Compound & Symmetry & Case & Method & Remark & Result \\
\hline
the aqueous cleavage of the Si-N bond of Si(NH2)2F-N(SiH3)2 (a cluster model of silicon nitride) by OH⁻ & - & 3 further explicit waters, etchant at 1 mol/L, associative path & ωB97M-V/SMD//B3LYP-D4 & this method missed its lab check; the change with temperature is unreliable; probably overstates the barrier, as another protonated group would leave first; ωB97M-V's Si-N barriers are far below those from measured etch rates & Gibbs energy barrier at 80 °C (largest rise from the reactants or any minimum reached first, even off the path) 61.6 kJ/mol; log10 of the Eyring rate per bond in s⁻¹ (80 °C, 1 mol/L of etchant) 3.8 \\
(101) face of low cristobalite (SiO2) carrying 4.9 NH2 per nm² & - & reaction N-H* + SiMe3(NMe2) → N-SiMe3* + HNMe2 (first ligand exchange), 1.63 nm² cell & ωB97M-V//r²SCAN+rVV10 & r2SCAN+rVV10 missed its lab check on barriers; the surface is metastable, as it has a lower form & activation barrier (from the adsorbed state) 1.35 eV; transition-state energy (relative to the separated reactants) 0.69 eV; reverse barrier (from the adsorbed products) 1.58 eV; overall barrier (largest rise from any state to a later one, desorption included) 1.35 eV \\
aqueous cleavage of the Ga-O bond of Ga(OH)2(H2O)-OIn(OH)2(H2O) (a cluster model of an oxide of In, Ga, Zn or Sn, such as IGZO or ITO) by F⁻ & - & 3 further explicit waters, etchant at 1 mol/L, a path on which the metal first binds the new group & PBE0-D3(BJ)/SMD//B3LYP-D4 & this method missed its lab check; the change with temperature is unreliable; the metal has fewer neighbors than in many solids, so may react far more easily than its film; the metal may hold too few waters; ωB97M-V's barriers on metals are below measured ones; forms with a further bridge, which can be much lower, were left out & log10 of the Eyring rate per bond in s⁻¹ (80 °C, 1 mol/L of etchant) 8.0 \\
Si(001)-(2×1) surface terminated with hydrogen except at the reaction site & - & band of the antisymmetric Si-H stretch of SiH3 bonded to Si (2 modes per cell) at the reacting site after the step Si2H6(g) → SiH3* + SiH3* (at the two atoms of one dimer (bare Si and bare Ge)), 2.4 nm² cell & rev-vdW-DF2 & the product may have lower forms & mean length of the stretching bonds 1.498 Å \\
pair of neutral He and Na atoms in vacuum & - & lowest electronic state found, spin-unrestricted & scalar-relativistic r²SCAN & - & expectation value of S² (0.25 Å apart) 0.75; expectation value of S² (0.3 Å apart) 0.76; expectation value of S² (0.35 Å apart) 0.76; expectation value of S² (0.4 Å apart) 0.76; expectation value of S² (0.45 Å apart) 0.76; expectation value of S² (0.5 Å apart) 0.76 \\
the reaction CH3NH* → CH3N* + H* on N/Ti-terminated TiN(100) & - & - & harmonic transition-state theory on optB88-vdW//rev-vdW-DF2 & the same calculation in rev-vdW-DF2 missed its lab check on barriers & log10 of the forward rate constant in s⁻¹ (200 °C) -2.0; log10 of the forward rate constant in s⁻¹ (300 °C) 0.6; log10 of the forward rate constant in s⁻¹ (400 °C) 2.4; log10 of the backward rate constant in s⁻¹ (300 °C, per site at unit coverages) 7.0 \\
reduced-density amorphous InGaZnO4 (ρ = 4.75 g cm⁻³) & - & O atom (bonded to 2 Ga and 1 Zn at 1.84 to 1.95 Å), defect-free, quenched sample 5 & LAK on r²SCAN geometries & such values missed their lab check; a learned potential made the glass & quadrupole coupling C_Q of ¹⁷O 4.76 MHz \\
amorphous In-Ga-Zn-O (In:Ga:Zn = 1:1:4) & - & O atom (bonded to 4 Zn; 3.03 Å from the defect) at an O vacancy (charge 0; the missing O was bonded to 1 Ga and 3 Zn; nearest metals Zn at 1.5 Å, Ga at 1.6 Å, Zn at 2.2 Å, Zn at 2.6 Å and Zn at 2.8 Å) & LAK on r²SCAN geometries & such values missed their lab check; a learned potential made the glass; includes a lasting rearrangement of the glass; the sign means little, as η is near 1 & quadrupole coupling C_Q of ¹⁷O -2.53 MHz \\
amorphous In-Ga mixed oxide with a molar In-to-Ga ratio of 3:1 & - & Ga atom (neighbours O at 1.86, 1.92, 1.94, 1.98 and 2.04 Å; nearest metal In at 3.07 Å; 2.44 Å from the defect) at interstitial H (charge +1; as a hydroxyl; nearest metals Ga at 2.4 Å, In at 2.5 Å, Ga at 2.5 Å, In at 2.5 Å and In at 2.6 Å) & DFT (r2SCAN) & not checked against measurements; a learned potential made the glass; the structure isn't a minimum in HSE06; without the cell's charged background, about 0.2 eV higher per unit of positive charge; with the core hole its sign may differ & initial-state Ga 1s binding-energy shift (relative to its element's mean in the defect-free film) 0.42 eV; initial-state Ga 1s binding-energy shift (relative to the same atom without the defect) 0.45 eV \\
Zn(C2H5)(acac)/Rh(111) & - & acac: acetylacetonate & optB88-vdW//rev-vdW-DF2 & the same calculation in rev-vdW-DF2 missed its lab check & adsorption energy (negative if bound) -2.37 eV; formation energy (against Zn(s), CH4(g), H2O(g) and H2(g)) 4.41 eV \\
BP & F-43m & Frank partial of interstitial type, Burgers vector 1/3⟨111⟩, line along ⟨110⟩, fault plane (111), lowest core structure found, dipole array with cores 16 Å apart & DFT (r2SCAN) & not checked against measurements; the cell has little or no gap, so it may not be converged; an electronic state is unsure & core energy (core radius b, mean of the B and P cores) 1.736 eV/Å; line energy (core, elastic and stacking fault parts, mean of the B and P cores) 2.221 eV/Å \\
single Ni atom on freestanding monolayer 1H-WSe2 with a V_W defect & - & - & r²SCAN+rVV10 & this method missed its lab check & binding energy (at its deepest site, against the free atom, positive if bound) 7.00 eV; energy relative to bulk Ni (at its deepest site) -2.15 eV; energy relative to an adatom on the pristine sheet (at its deepest site) -4.40 eV \\
alpha-Al2O3 & R-3c & Ir on Al's site, net spin 2 μB at charge +2 and 1 μB at charge +1 & DD-r²SCAN & such values missed their lab check & emission width at 0 K (electron capture at charge +2) 0.73 eV; emission width at 0 K (hole capture at charge +1) 0.68 eV \\
interfacial B in the Mo(110)/Ta-TaN(0001) coincidence interface (Ta-terminated TaN, WC structure type) & - & most stable interstitial site, one solute atom per 1.05 nm², matched at 15:14 surface cells, rotated by 0.4°, TaN strained by 1.4% and -0.7% & DFT (r2SCAN) & not checked against measurements; an idealized interface, with no sites tried inside the TaN & segregation energy from an interstitial site in bulk Mo (negative if bound) -2.00 eV \\
Al/Ni-terminated NiAl(110) with adsorbed CH3CH(CH2)CH3 & - & - & rev-vdW-DF2 & - & net Bader charge on the adsorbate -0.66 e; work function change on adsorption (one adsorbate per 0.94 nm²) -0.41 eV; highest harmonic wavenumber of the adsorbate 3000 cm-1 \\
the aqueous cleavage of the Si-O bond of Si(OH)2F-OSi(OH)3 (a cluster model of SiO2) by water (helped by HF) & - & 3 further explicit waters, etchant at 1 mol/L, associative path & ωB97M-V/C-PCM//B3LYP-D4 & this method missed its lab check & Gibbs energy barrier at 25 °C (largest rise from the reactants or any minimum reached first) 90.9 kJ/mol; log10 of the Eyring rate per bond in s⁻¹ (25 °C, 1 mol/L of etchant) -3.1 \\
ZrO2 in the tetragonal P42/nmc phase with 3.12% silicon substitution on the cation sublattice & - & stress-free, one quasi-random Zr31SiO64 cell & DFT (r2SCAN) & the same calculation in r2SCAN+rVV10 missed its lab check & mean static permittivity (at fixed strain) 48.1; lowest principal static permittivity (at fixed strain) 19.4; middle principal static permittivity (at fixed strain) 62.0; highest principal static permittivity (at fixed strain) 62.9 \\
gaseous Ni(acac)2⁺ & - & doublet, cation of: bis(acetylacetonato)nickel & B2GP-PLYP-D3(BJ)//ωB97X-D3(BJ) & a ground state's spin is unsure & electronic energy of the quartet relative to the doublet -0.14 eV \\
monoclinic HfO2 & - & vacancy-lanthanum pair (VO–LaHf), on the O site with 3 Hf neighbours at a mean 2.08 Å, net spin 0 μB at charge -1 and 1 μB at charge -2 & HISS & such values missed their lab check & vertical photoionization energy (electron release from charge -2) 1.20 eV \\
pristine Ru(0001) & - & one impact of a neutral 5 eV O atom, incident along the normal, aimed at a point 0.1 Å from the highest Ru atom, on a line that passes 0.10 Å from Ru at the top and 1.48 Å from Ru 2.0 Å below the top, slab at 0 K, at the moment of the greatest force on the projectile & r²SCAN+rVV10 on r²SCAN geometries & not checked against measurements; one trajectory, not a mean & potential energy (relative to the slab at rest and the projectile far away) 4.09 eV \\
the reaction Ir(acac)(CO)* → Ir(acac)* + CO* on Al/Ir-terminated IrAl(110) & - & acac: acetylacetonate & r²SCAN+rVV10//rev-vdW-DF2 & the same calculation in rev-vdW-DF2 missed its lab check; the barrier may be far too high, as the path may not begin at the reactant's lowest pose & activation barrier from the adsorbed reactant 0.84 eV \\
crystalline InAs (F-43m) containing 6.25 C_In impurities per hundred In sites (1.1×10²¹ cm⁻³) & - & periodic array of neutral dopants, at the undoped r2SCAN+rVV10 lattice, no spin-orbit coupling & LAK on r²SCAN geometries & not checked against measurements & calculated band gap of the undoped host 0.594 eV \\
gas-phase reaction SiMe3(NMe2) → SiMe3 + NMe2 & - & - & a collision-limit estimate on CCSD(T)//PBE0-D3(BJ) & not checked against measurements & log10 of an upper bound on the high-pressure rate constant in s⁻¹ (200 °C) -24.6; log10 of an upper bound on the high-pressure rate constant in s⁻¹ (300 °C) -16.9; log10 of an upper bound on the high-pressure rate constant in s⁻¹ (400 °C) -11.5 \\
O interstitial in amorphous Ga2O3 & - & at a site where it rests at charge 0 as a peroxide ion, with O bonded to Ga at 1.89 Å, Ga at 2.02 Å, and O bonded to Ga at 1.88 Å, Ga at 2.05 Å & hybrid DFT (HSE06) & a learned potential made the glass; not checked against measurements, and a related check on crystals missed; the RPA puts such levels lower in energy; one site in one model & transition level below conduction band (0/-2) 1.72 eV \\